In2Se2S in C2/m by r2SCAN+rVV10 => atomic volume 27 Å3/atom